hydroxylated (-111) face of monoclinic-phase HfO2 bearing 2.3 terminal and 2.3 bridging OH groups per square nanometer, C atom (in C2H7N, which has no bond to the surface; bonded to 3 H and N; one of 2 alike) of reacted Hf(NMe2)4 (split into C6H18HfN3 (on Hf and O) and C2H7N (with H from the slab, with no bond to the surface)), coverage = 0.76/nm2; PBEsol ΔSCF on r2SCAN+rVV10 geometries (remark: not checked against measurements; other products may be lower); core-level shift of C 1s, referenced to C bonded to 3 H and N in isolated Hf(NMe2)4, mean of 8 such atoms -0.18 eV
clean (100) surface of silicon with p(2×2) ordering of buckled dimers, C atom (in C6H18N3Ti; bonded to 3 H and N; C-N 1.48 Å) of the adsorbed product of the step Ti(NMe2)4 → Ti(NMe2)3* + NMe2*, coverage = 0.85/nm2; r2SCAN ΔSCF on r2SCAN+rVV10 geometries (remark: not checked against measurements; the product may have lower forms); C 1s core-level shift referenced to C with 3 H neighbours and one N neighbour in Ti(NMe2)4 vapour, averaged over 8 such atoms 0.46 eV; initial-state part of the C 1s shift (relative to C bonded to 3 H and N in gaseous Ti(NMe2)4, a mean over 8 such atoms) 2.30 eV; final-state (screening) part of the C 1s shift (relative to C bonded to 3 H and N in gaseous Ti(NMe2)4, a mean over 8 such atoms) -1.84 eV
α-cristobalite SiO2(101) with 4.9 single silanols per nm², C atom (in C3H8O3V; bonded to 3 H and C; one of 2 alike) of the adsorbed product of the step O-VO(OiPr)2* + H2O → O-VO(OH)(OiPr)* + iPrOH (earlier: VO(OiPr)3 binds at O-H and loses OiPr as iPrOH), coverage 0.61 per nm²; PBEsol ΔSCF on r2SCAN+rVV10 geometries (remark: not checked against measurements; the product may have lower forms); core-level C 1s binding-energy shift (relative to C bonded to 3 H and C in gaseous VO(OiPr)3) -0.25 eV
β-Si3N4(0001) with 6.0 NH2 and 6.0 NH per nm², C atom (in C2H10N3Si; bonded to 3 H and N; one of 2 alike) of the adsorbed product of the step N-SiH(NMe2)2* + N2H4 → N-SiH(NMe2)(NHNH2)* + HNMe2 (earlier: SiH(NMe2)3 binds at N-H and loses NMe2 as HNMe2), coverage 0.67 per nm²; HSE06 ΔSCF on r2SCAN+rVV10 geometries (remark: not checked against measurements; the product may have lower forms); C 1s binding energy shift with respect to C bound to 3 H and one N in gaseous tris(dimethylamino)silane -1.17 eV
hydroxylated α-Al2O3(0001) substrate with 5.1 × 10¹⁴ terminal and 5.1 × 10¹⁴ bridging OH groups per cm², C atom (in C9H17N2Zr; bonded to H, 2 C and Zr; one of 5 alike) of the adsorbed product of the step O-H* + ZrCp(NMe2)3 → O-Zr(C5H5)(NMe2)2* + HNMe2, coverage = 0.73/nm2; PBEsol ΔSCF on r2SCAN+rVV10 geometries (remark: not checked against measurements; the product may have lower forms); core-level C 1s binding-energy shift relative to C bonded to H, 2 C and Zr in gaseous ZrCp(NMe2)3 0.67 eV
OH-terminated m-ZrO2(001) (7.5 bridging OH nm⁻²), C atom (in C3H9Si; bonded to 3 H and Si; one of 3 alike) of reacted SiMe3Cl (split into C3H9Si (on O) and Cl (on Zr)), coverage = 0.93/nm2; PBEsol ΔSCF on r2SCAN+rVV10 geometries (remark: not checked against measurements; other products may be lower); C 1s core-level shift with respect to C bound to 3 H and Si in gaseous trimethylchlorosilane -1.42 eV